When a Si dangling bond with N_3 back-bonding and an added F, near the Si3N4-on-GaN(1-100) interface (4.5 Å into the amorphous Si3N4 from interface 1) is calculated with HISS (remark: one site in one model; shallow levels aren't counted; a lower structure may be missing), the stable charge state for E_F from E_V to E_C in GaN is 0.00 e.